rSCAN gives CsRb2KS2 (#115) (remark: doubtful: it includes the strain energy of another functional's geometry) a mixing energy relative to Rb3KS2 and Cs3KS2 in the P-4m2 structure of 2.527 meV per atom.